Calculated properties

gas-phase oxidative-addition pathway from NiCl$_2$ + CH$_3$CH$_2$I to Ni(C$_2$H$_5$)Cl$_2$I by ωB97X-D3(BJ) (remark: spin-contaminated; a ground state's spin is unsure; a species has a lower, rearranged form) -> C-I distance (broken bond, in the product) 3.63 Å, C-I Mayer bond order (broken bond, in the product) 0.00, Ni-C distance (new bond in the product) 2.00 Å, Ni-C Mayer bond order (new bond in the product) 0.72, Ni-I distance (new bond in the product) 2.61 Å, Ni-I Mayer bond order (new bond in the product) 0.57